Computed values

Compound  Case  Theory  Remark  Mean energy of the Ti d level in the valence band (above the valence band edge) [eV]  Bottom of the Ti d level in the valence band (above the valence band edge) [eV]  Top of the Ti d level in the valence band (above the valence band edge) [eV]  Filling of the Ti d level in the valence band [%]  Share on Ti of the Ti d level in the valence band [%]
Si (Fd-3m) doped with 1.56 at.% substitutional Ti (7.7×10²⁰ cm⁻³)  periodic dopants in the neutral charge state, lattice vectors of the r2SCAN-relaxed undoped host, spin-orbit effects omitted  HSE06 on r²SCAN geometries  not checked against measurements  -0.79  -0.79  -0.79  100  26